DFT results

adsorbate-free Co (0001) facet, surface Co atom (bonded to H and 9 Co; level with the adsorbate-free surface's top heavy atom; one of 3 alike) beside the adsorbed product of the step aniline → NHPh* + H* (aniline dissociates at a bond to H), adsorbed at an areal density of 1.19/nm²; r2SCAN on r2SCAN+rVV10 geometries (remark: the product may have lower forms); Bader effective charge of cobalt in the ground state: 0.07 e; Bader charge on core-ionised Co, counting the hole's positive charge: -0.05 e; on-site spin magnetic moment μs of Co (ground state, no core hole): 1.80 μ_B; spin magnetic moment localised on the cobalt site with the core-level vacancy present: 0.47 μ_B; range of initial-state Co 2p3/2 core-level shifts among like atoms (max − min): 0.08 eV
Nb [Im-3m], S_{Nb} center; PBEsol + defect scattering theory; Δρ0/c in the dilute limit: 6.60 μΩ cm per at.%
amorphous Al2O3 with 7.2 OH per nm², Al atom (in C6H19AlN3; bonded to 3 N, and to O of the surface) of reacted Al(NMe2)3 (turned into C6H19AlN3 (with H from the slab, on Al and O)), coverage 0.90 per nm²; r2SCAN ΔSCF on r2SCAN+rVV10 geometries (remark: its lab check passed, but had no case like this; one small patch, and a learned potential made the glass; the surface is metastable, as it has a lower form; its calibration, in a metal, may not carry over; other products may be lower); Al 2p3/2 XPS binding energy referred to the vacuum level of the surface before adsorption and calibrated to a single measured peak: 79.26 eV
silicon (100) surface, 2×1 dimer reconstruction, with one chlorine atom on each dimer atom, reaction Si2H6 → SiH2(SiH3)* + H* (opening one of the surface's Si-Si bonds), surface cell area 1.18 nm²; ωB97M-V//r2SCAN+rVV10 (remark: r2SCAN+rVV10 missed its lab check on barriers; a higher saddle may lie on the way); ΔETS (vs. separated reactants): 2.03 eV
amorphous In-Ga-Zn oxide (In:Ga:Zn = 1:2:1), In atom (neighbours O at 2.11, 2.11, 2.13 and 2.17 Å; H at 1.88 Å; nearest metal Ga at 3.06 Å; 1.88 Å from the defect) at an O vacancy holding one H (charge +1; as H on metal; the missing O was bonded to 2 In and 1 Ga; nearest metals In at 2.0 Å, In at 2.1 Å, Ga at 3.0 Å, In at 3.3 Å and Zn at 3.3 Å); r2SCAN (remark: such values missed their lab check, which had only other elements; a learned potential made the glass); ¹¹⁵In NMR quadrupolar coupling parameter C_Q: 168 MHz; electric-field-gradient (EFG) asymmetry η: 0.63
Al5Mo [R-3c], V_{Al} center; r2SCAN (remark: this method missed its lab check on diffusion in compounds); migration barrier in the basal plane: 0.52 eV; Q⊥c (formation plus migration), stoichiometric crystal at 300 °C: 1.45 eV; migration barrier along c: 0.76 eV; activation energy for diffusion along c (formation + migration), stoichiometric crystal at 300 °C: 1.69 eV
amorphous SiO2 on amorphous InGaZnO4, In atom (bonded to 4 O at 2.09 to 2.15 Å and 1 F at 2.10 Å; bonded to the added F; 0.8 Å into the amorphous InGaZnO4 from the interface) at an O vacancy with added 2 F (charge 0; 1.3 Å into the amorphous InGaZnO4 from the interface) in a stack; HSE06 ΔSCF (remark: atoms' shifts narrowly missed their lab check; one small model of the interface); In 3d chemical shift relative to the same atom in the absence of the defect: 0.41 eV
InP [F-43m], Mg_In at the ISF on the (111) plane, net charge -1, measured from its energy in the bulk on whichever side of the polar fault is lower in energy; HSE06 on r2SCAN geometries (VASP) (remark: not checked against measurements; uncertain by about 0.005 eV from the potential step across the fault); relative energy of the site with local hexagonal stacking 0.4 Å from the fault midplane on the cation-face side: 0.010 eV; relative energy of the site in a hexagonally stacked layer 3.0 Å from the fault centre towards the anion-terminated face: -0.005 eV
atomic O adsorbed on fluorinated rutile SnO2(110), with 4.7 terminal F and 4.7 bridging F per nm², coverage 0.78 per nm²; r2SCAN+rVV10; shortest bond length between an O atom of the adsorbate and an Sn atom of the surface: 1.97 Å; shortest O(ads)–O(surf) bond: 1.48 Å
β-Ga2O3 [C2/m], B migration by the interstitial mechanism, path: the lowest for long-range travel along one line, charge +3; HSE06 (remark: not checked against measurements); migration energy: 1.20 eV
methylated amorphous SiO2 as a model for SiOCH, with 2.8 Si–CH3 nm⁻² and 1.4 OH nm⁻², bis(ethylcyclopentadienyl)ruthenium adsorbed on a full inhibitor layer of 1,3-dimethylimidazol-2-ylidene (bound by IMe + H* → C5H9N2*; 0.7 per nm²), surface cell area 1.45 nm²; optB88-vdW//r2SCAN+rVV10 (remark: not checked against measurements; one patch of a glass that a learned potential made; the slab may have a lower form); molecular adsorption energy (negative if bound): -1.15 eV
a-HfO2/a-SiO2 stack, O vacancy (charge -2; 3.1 Å into the amorphous SiO2 from the interface; nearest its centre are Si at 1.6 Å, Si at 1.8 Å and O at 2.2 Å) in a stack; PBEsol on HSE06 geometries (remark: atoms' shifts narrowly missed their lab check; one small model of the interface); defect-induced initial-state ΔEB(O 1s) for one atom at a distance of 3.5 Å from the defect center: -0.53 eV; defect-induced initial-state ΔEB(Si 2p) for one atom at a distance of 3.6 Å from the defect center: -0.85 eV; initial-state O 1s BE shift due to the defect for the atom with the lower of 2 distinct values 3.6 Å from its center: -0.92 eV; defect-induced initial-state O 1s binding-energy shift for one atom 3.6 Å from the defect center (higher-valued of 2 site types at that distance): -0.73 eV; defect-induced initial-state ΔEB(O 1s) for one atom at a distance of 3.7 Å from the defect center: -0.53 eV